formula  symmetry  case  method  result
triclinic GeSe₃Tl₂  #2  Se(Tl), 2i site at (0.11, 0.44, 0.33), under the growth conditions most favorable for the defect  r²SCAN+rVV10 with HSE06 band edges  E_f(q = +1, E_F = E_VBM) 0.66 eV; E_f(q = 0, E_F = E_VBM) 1.42 eV; E_f(q = -1, E_F = E_VBM) 1.97 eV
LiMgPdSn-type CoCrFeGa(100) surface  -  terminated by a half layer of FeCo, with CrGa beneath  r²SCAN  work function 4.11 eV